Calculations on Os8AlGa (space group P4/n) (2 + 2 superlattice) with optPBE-vdW yield a volume of 15 Å³ per atom.

With PET-OMat-S (machine-learned potential), we obtain for Rh2PtAl4 (space group R-3m) a shear modulus (Hill average) of 73.65 GPa, a Young's modulus (Hill average) of 191.3 GPa, an elastic constant C11 of 269.4 GPa, an elastic constant C12 of 109.1 GPa, an elastic constant C13 of 107.7 GPa and an elastic constant C33 of 241.1 GPa.

With SevenNet-0 (machine-learned potential), we obtain for TiTaBi (space group P4/nmm) a shear modulus (Hill average) of 37.22 GPa, a Young's modulus (Hill average) of 100.3 GPa, an elastic constant C11 of 151.6 GPa, an elastic constant C12 of 91.41 GPa, an elastic constant C13 of 89.97 GPa and an elastic constant C33 of 144.8 GPa.

Calculations on AgPSe (space group Pnma, orthorhombic) with DFT (PBEsol) yield a volume of 22 Å³ per atom.